Calculations on the aqueous oxidation of the Si(OH)F-Si back bond at an edge site of an H-capped Si10 cluster modelling silicon (100), by H₂O₂ with HF (3 extra waters included explicitly, relative to the preassociated etchant at 1 M, multistep oxidation path) with ωB97M-V/SMD//B3LYP-D4 (remark: this method missed its lab check) yield a reactant complex (RC) electronic energy relative to infinitely separated reactants of -30.1 kJ/mol, an Eel(TS1) − Eel(separated reactants) for Si–O bond formation with H transfer of -9.3 kJ/mol, an adduct-intermediate electronic energy measured from the reactants at infinite separation of -23.7 kJ/mol, a second-TS electronic energy referenced to the separated reactants, Si-O forms, Si-Si breaks, O-O breaks and H transfer of 7.4 kJ/mol and an electronic energy of the post-reactive complex measured from the reactants at infinite separation of -560.6 kJ/mol.
Calculations on aqueous Ga-As scission with HF as the etching species (Ga(OH)₂(H₂O)-AsH₂ cluster for GaAs) (no additional explicit waters, 1 M etchant, path with the incoming group binding the metal first) with ωB97M-V/SMD//B3LYP-D4 (remark: this method missed its lab check; includes the metal's uptake of water; the metal may hold too few waters) yield a reactant complex (RC) electronic energy relative to infinitely separated reactants of -55.0 kJ/mol, an electronic energy of the first transition state relative to the separated reactants (Ga-F forms, Ga-O breaks and H transfer) of -21.1 kJ/mol, an electronic energy ΔE of intermediate 1 (bond unbroken, new ligand other than H₂O on the metal centre) with respect to the free reactants of -86.3 kJ/mol, an electronic energy of TS2 (2 H transfers) relative to the separated reactants of 15.3 kJ/mol, an IM2 electronic energy vs. isolated reactants (non-water ligand added to metal, target bond unbroken) of -49.7 kJ/mol and an electronic energy of the post-reactive complex measured from the reactants at infinite separation of -54.4 kJ/mol.
With ωB97M-V/SMD//B3LYP-D4, we obtain for the aqueous oxidation of the Ge-H bond of GeH2(SiH3)-H (a cluster model of SiGe) by H2O2 with F⁻ (3 further explicit waters, etchant at 1 mol/L, its parts already together, one-step oxidation) (remark: this method missed its lab check) a reactant complex (RC) electronic energy relative to infinitely separated reactants of -19.1 kJ/mol and an electronic energy of the post-reactive complex measured from the reactants at infinite separation of -389.4 kJ/mol.
With ωB97M-V/SMD//B3LYP-D4, we obtain for the cleavage of the Si–N bond of the silicon nitride cluster model Si(NH₂)₂F-NHSiH₃ by H₃PO₄ in aqueous solution (associative attack at 1 molar etchant, with 6 more water molecules included explicitly) (remark: this method missed its lab check) a reactant complex (RC) electronic energy relative to infinitely separated reactants of -62.1 kJ/mol, an electronic energy of TS1 (Si–O bond formation) relative to the isolated reactants of -49.5 kJ/mol, an electronic energy of formation of the first intermediate (adduct) from the isolated reactants of -124.1 kJ/mol, a ΔE_elec of the H-transfer transition state TS2 vs. separated reactants of -112.5 kJ/mol, a ΔE_elec of INT2 (adduct) vs. separated reactants of -152.3 kJ/mol and an electronic energy at the third saddle point (forming Si···O bond) with the separated reactants taken as zero of -112.6 kJ/mol.
With ωB97M-V/SMD//B3LYP-D4, we obtain for acidic Si–O hydrolysis (cluster: Si(OH)₃-OSiH₃, model for: SiO₂, etchant: aq. H₃O⁺) (associative attack at 1 molar etchant, with 4 more water molecules included explicitly) (remark: this method missed its lab check; probably too high, as the hydronium must stay beside the bond) a reactant complex (RC) electronic energy relative to infinitely separated reactants of -41.4 kJ/mol, an electronic energy of TS1 (Si–O bond formation) relative to the isolated reactants of -5.9 kJ/mol, an electronic energy of formation of the first intermediate (adduct) from the isolated reactants of -11.8 kJ/mol, a ΔE_elec of the H-transfer transition state TS2 vs. separated reactants of 11.9 kJ/mol, a ΔE_elec of INT2 (adduct) vs. separated reactants of 10.5 kJ/mol and a ΔE(TS3) from separated reactants, Si–O cleaving with 2 H transfers of 17.0 kJ/mol.
With ωB97M-V/SMD//B3LYP-D4, we obtain for the aqueous cleavage of the Si-P bond of SiF3-PH2 (a cluster model of phosphorus-doped silicon) by F⁻ (associative attack at 1 molar etchant, with 3 more water molecules included explicitly) (remark: this method missed its lab check) a reactant complex (RC) electronic energy relative to infinitely separated reactants of -17.1 kJ/mol, an electronic energy of formation of the first intermediate (adduct) from the isolated reactants of -95.3 kJ/mol, an electronic energy of TS2 (Si–O bond formation) relative to separated reactants of -77.0 kJ/mol, a ΔE_elec of INT2 (adduct) vs. separated reactants of -92.1 kJ/mol, a ΔE(TS3) from separated reactants, Si–P cleaving with 3 H transfers of -37.6 kJ/mol and an electronic energy of the post-reactive complex measured from the reactants at infinite separation of -173.1 kJ/mol.
Calculations on the aqueous cleavage of the Si-O bond of Si(CH3)2(OH)-OSi(OH)3 (a cluster model of a low-k organosilicate) by water (helped by NH3) (3 further explicit waters, etchant at 1 mol/L, associative path) with ωB97M-V/SMD//B3LYP-D4 (remark: this method missed its lab check) yield a reactant complex (RC) electronic energy relative to infinitely separated reactants of -68.0 kJ/mol, an Eel(TS1) − Eel(separated reactants) for Si–O bond formation with H transfer of -5.2 kJ/mol, an adduct-intermediate electronic energy measured from the reactants at infinite separation of -14.2 kJ/mol, an electronic energy of the silicon–oxygen bond cleavage transition state (TS2) referenced to the infinitely separated reactants of -0.8 kJ/mol and an electronic energy of the post-reactive complex measured from the reactants at infinite separation of -48.8 kJ/mol.
Calculations on Si-O bond scission in Si(OSiH₃)(CH₃)₂-OSiH₃ (low-k SiCOH cluster model) by aqueous OH⁻ in the presence of N(CH₃)₄⁺ (associative mechanism, 3 additional explicit waters, preformed etchant complex at 1 mol/L) with ωB97M-V/SMD//B3LYP-D4 (remark: this method missed its lab check) yield a reactant complex (RC) electronic energy relative to infinitely separated reactants of -39.0 kJ/mol, an electronic energy of TS1 (Si–O bond formation) relative to the isolated reactants of -15.9 kJ/mol, an adduct-intermediate electronic energy measured from the reactants at infinite separation of -43.8 kJ/mol, an electronic energy of the silicon–oxygen bond cleavage transition state (TS2) referenced to the infinitely separated reactants of -30.7 kJ/mol and an electronic energy of the post-reactive complex measured from the reactants at infinite separation of -74.5 kJ/mol.